DFT results

Fe_5 supported on β-Si3N4 (10-10) with 4.5 NH2 per nm² and 4.5 NH per nm² (lowest-energy isomer identified, without surface reaction) was studied in PBEsol (remark: the same calculation in r2SCAN+rVV10 missed its lab check; may include a change of the surface itself; an atom lies within the surface; rests on an intact structure that is metastable against reacting with the surface), where its energy to detach one atom as an isolated adatom equals 3.40 eV.